First-principles data

Compound  Functional  Minimum Ni(ads)-Ni(surf) bond distance [Å]
atomic Ni adsorbed on Ni(111)  rev-vdW-DF2  2.29